DFT results

Compound  Space group  System  Method  Remark  Result
diffusion of the pair of substitutional S and a vacancy on Si sites in bulk fluorite NiSi2  -  -  PBEsol  not checked against measurements  activation energy for migration 1.40 eV
ScAl  Pm-3m, cubic  vacancy-mediated antimony diffusion, on the Al sublattice, in a pair with one Al vacancy  PBEsol on r²SCAN geometries  not checked against measurements; the whole cell distorts, so it may depend on the cell's size; an upper bound; activation energies built on it missed their lab check  migration barrier in all three dimensions 2.57 eV; energy of the highest solute–vacancy exchange transition state above the lowest-energy solute–vacancy pair 2.12 eV
ZrSi2  Cmcm, orthorhombic  vacancy-mediated copper diffusion, on Zr's site, paired with a Zr vacancy, axes c < a < b  optB86b-vdW on r²SCAN geometries  not checked against measurements; activation energies built on it missed their lab check  activation energy for migration in the [100] direction 3.16 eV; upper bound on the migration barrier within the (010) plane 3.49 eV; upper bound on the migration barrier for three-dimensional diffusion 5.35 eV; energy of the highest solute–vacancy exchange transition state above the lowest-energy solute–vacancy pair 3.16 eV
diffusion of the pair of substitutional S and a vacancy on Si sites along the (113) twin boundary in C54 TiSi2  -  a < b < c  RPBE  not checked against measurements  energy barrier to migration along [1-10] 1.27 eV; migration energy in the plane, orthogonal to [1-10] 1.48 eV; lowest-direction migration energy relative to bulk 0.39 eV; migration barrier in the easiest direction minus the bulk's, plus the segregation energy -1.28 eV
RuSi  Pm-3m, cubic  vacancy-mediated molybdenum diffusion, on the Si sublattice, in a pair with one Si vacancy  PBEsol on r²SCAN geometries  not checked against measurements; an upper bound; activation energies built on it missed their lab check  migration barrier in all three dimensions 3.24 eV; energy of the highest solute–vacancy exchange transition state above the lowest-energy solute–vacancy pair 2.24 eV
NbAl3  I4/mmm  Os migration by the vacancy mechanism, on Al's site, paired with a vacancy of Al  RPBE on r²SCAN geometries  not checked against measurements; activation energies built on it missed their lab check  barrier to migration parallel to the (001) plane 1.26 eV; upper bound on the migration barrier for three-dimensional diffusion 1.53 eV; energy of the highest solute–vacancy exchange transition state above the lowest-energy solute–vacancy pair 1.26 eV
Ru2Al3  I4/mmm, tetragonal  vacancy-mediated gallium diffusion, on the Ru sublattice, in a pair with one Ru vacancy  PBEsol on r²SCAN geometries  not checked against measurements; an upper bound; activation energies built on it missed their lab check  barrier to migration parallel to the (001) plane 3.34 eV; upper bound on the migration barrier for three-dimensional diffusion 6.39 eV; energy of the highest solute–vacancy exchange transition state above the lowest-energy solute–vacancy pair 2.30 eV
Mo3Al  Pm-3n, cubic  vacancy-mediated osmium diffusion, on the Mo sublattice, in a pair with one Mo vacancy  optB86b-vdW on r²SCAN geometries  not checked against measurements; an upper bound; activation energies built on it missed their lab check  activation energy for migration in the [100] direction 3.33 eV; upper bound on the migration barrier for three-dimensional diffusion 3.37 eV; energy of the highest solute–vacancy exchange transition state above the lowest-energy solute–vacancy pair 2.31 eV
Ti2CN  I41/amd, tetragonal  vacancy-mediated scandium diffusion, ordered alloy, substitutional on the Ti site, paired with a Ti vacancy  RPBE on r²SCAN geometries  not checked against measurements; activation energies built on it missed their lab check  migration barrier in all three dimensions 4.21 eV; energy of the highest solute–vacancy exchange transition state above the lowest-energy solute–vacancy pair 4.07 eV
ZrB2  P6/mmm  Ag migration by the interstitial mechanism  PBEsol on r²SCAN geometries  not checked against measurements; a lower path may be missing  barrier to migration parallel to the (001) plane 3.74 eV; upper bound on the migration barrier for three-dimensional diffusion 4.00 eV; Em for the direct interstitial mechanism, solute never residing on a host site 0.12 eV
CuAl2  I4/mcm  Cd migration by the vacancy mechanism, on Al's site, paired with a vacancy of Al  RPBE on r²SCAN geometries  not checked against measurements; an upper bound; activation energies built on it missed their lab check  activation energy for migration in the [001] direction 0.93 eV; upper bound on the migration barrier within the (110) plane 0.97 eV; upper bound on the migration barrier for three-dimensional diffusion 1.20 eV; energy of the highest solute–vacancy exchange transition state above the lowest-energy solute–vacancy pair 0.82 eV
RhSi  Pnma, orthorhombic  Ti_i diffusion, b is the shortest and c the longest lattice vector  PBEsol on r²SCAN geometries  not checked against measurements  activation energy for migration in the [010] direction 0.39 eV; barrier to migration parallel to the (100) plane 0.86 eV; migration barrier in all three dimensions 1.18 eV; solution energy at the highest saddle point, relative to bulk Ti 3.25 eV
ZrC  Fm-3m, cubic  vacancy-mediated cobalt diffusion, on the C sublattice, in a pair with one C vacancy  HSE06 on r²SCAN geometries  not checked against measurements; a hybrid on so coarse a k-mesh is unreliable in a metal; activation energies built on it missed their lab check  migration barrier in all three dimensions 2.83 eV
NbB2  P6/mmm, hexagonal  Ga_i diffusion  RPBE on r²SCAN geometries  not checked against measurements  migration barrier in all three dimensions 3.75 eV; solution energy at the highest saddle point, relative to bulk Ga 11.92 eV; energy of the true interstitial relative to the lowest-energy configuration, in which it occupies a host site 3.48 eV; Em for the direct interstitial mechanism, solute never residing on a host site 0.27 eV
TaN  P-62m, hexagonal  Os_i diffusion  RPBE on r²SCAN geometries  not checked against measurements  activation energy for migration in the [001] direction 2.72 eV; upper bound on the migration barrier for three-dimensional diffusion 3.41 eV
W  Pm-3n, cubic  vacancy-mediated lithium diffusion, on the W sublattice, in a pair with one W vacancy  optB86b-vdW on r²SCAN geometries  not checked against measurements  activation energy for migration in the [010] direction 2.39 eV; upper bound on the migration barrier for three-dimensional diffusion 2.42 eV; energy of the highest solute–vacancy exchange transition state above the lowest-energy solute–vacancy pair 1.98 eV; solute–vacancy binding energy (positive = attractive) 0.15 eV